triclinic LiCu$_{5}$Mg$_{3}$Zn$_{4}$Al$_{4}$Se$_{16}$ [P1] was studied in DD-r2SCANH with spin-orbit coupling, where its excess of the least direct gap over the band gap by DD-r2SCANH equals 0.00 eV.